Calculated properties

compound & space group & method & remark & net magnetization [Bohr magnetons per atom] \\
\hline
FeH$_{6}$LiY & No. 216 & PBE & - & 0.0 \\
post-perovskite NaO$_{3}$Os & - & r²SCAN & - & 0.0 \\
IrMnO$_{6}$Sr & No. 149 & r²SCAN & - & 0.0 \\
F$_{2}$Hg$_{3}$S$_{2}$ & No. 199 & PBE & - & 0.0 \\
Bi$_{2}$O$_{5}$Si$_{2}$ & No. 5 & r2SCAN+rVV10 & - & 0.0 \\
Ta2B9 & P-62m & r²SCAN & - & 0.0 \\
O$_{4}$Pd$_{3}$Sc & No. 223 & r²SCAN & - & 0.0 \\
AgGaSe2 & P-4m2 & r2SCAN+rVV10 & - & 0.0 \\
LiY2TeBr5 & Pm & rev-vdW-DF2 & - & 0.0 \\
BBa$_{3}$O$_{6}$V & No. 147 & r2SCAN+U & - & 0.0 \\
CdSiTe$_{3}$ & No. 12 & vdW-DF3-opt2 & - & 0.0 \\
Hf2ReTc3 & R-3m & r²SCAN & - & 0.0 \\
Ag2Cu2O3 & I41/amd & r2SCAN+rVV10 & - & 0.0 \\
Rh$_{9}$Si$_{2}$Sn$_{3}$Y$_{3}$ & No. 189 & r²SCAN & - & 0.0 \\
AtBaH & No. 166 & r2SCAN+rVV10 & - & 0.0 \\
F$_{5}$IPbSn$_{2}$ & No. 8 & r2SCAN+rVV10 & - & 0.0 \\
Li$_{2}$ZnGeO$_{4}$ (lithium zinc germanate) & No. 82 & HSE06 & - & 0.0 \\
Bi4Te3 & P-3m1 & r2SCAN+rVV10 & - & 0.0 \\
InPdSn$_{2}$ & No. 64 & r²SCAN & - & 0.0 \\
IK$_{3}$Na$_{2}$Se$_{4}$ & No. 166 & r2SCAN+rVV10 & - & 0.0 \\
Ag3VO4 & C2/c & PBE & - & 0.0 \\
ZrTaN3 & R3c & r²SCAN & - & 0.0 \\
Co$_{4}$Mn$_{2}$Sb$_{5}$Sc$_{3}$ & No. 81 & r²SCAN & - & 0.3 \\
As$_{3}$NpRh$_{4}$ & No. 123 & PBE & - & 0.0 \\
RbU2Se6 & Immm & r²SCAN & - & 0.5 \\
LaNi5Si2P & Cmcm & r²SCAN & - & 0.0 \\
CsAsF$_{6}$ (cesium hexafluoroarsenate) & No. 216 & r²SCAN & - & 0.0 \\
AuLaPt & No. 129 & r2SCAN+rVV10 & - & 0.0 \\
RbCrHfF7 & Cm & r2SCAN+U & - & 0.0 \\
Gd$_{2}$Te$_{4}$Zn & No. 227 & r²SCAN & the magnetic order is undecided & 0.0 \\
AuGaPo$_{4}$Zn$_{2}$ & No. 82 & r2SCAN+rVV10 & - & 0.0 \\
H$_{3}$KNi & No. 221 & r2SCAN+rVV10 & - & 0.0 \\